{"formula": "Ta3N5", "sg": "Cmcm", "case": "Hf on Ta's site, on the 4c site with 6 N neighbours at a mean 2.08 Å", "xc": "HSE", "nearest-neighbour distance d_NN of Hf (neighbour: N), charge +3 [angstrom]": 2.09, "off-center displacement of Hf (charge state +3) [angstrom]": 0.16, "nearest-neighbour distance d_NN of Hf (neighbour: N), charge -1 [angstrom]": 2.12, "off-center displacement of Hf (charge state -1) [angstrom]": 0.01}
{"formula": "beta-Si₃N₄", "case": "silicon-site hafnium (Hf_Si)", "xc": "DD-RSH-CAM", "remark": "this charge state isn't settled", "nearest-neighbour distance d_NN of Hf (neighbour: N), charge +1 [angstrom]": 1.97, "off-center displacement of Hf (charge state +1) [angstrom]": 0.14, "nearest-neighbour distance d_NN of Hf (neighbour: N), charge 0 [angstrom]": 1.98, "off-center displacement of Hf (charge state 0) [angstrom]": 0.14, "nearest-neighbour distance d_NN of Hf (neighbour: N), charge -1 [angstrom]": 2.00, "off-center displacement of Hf (charge state -1) [angstrom]": 0.29}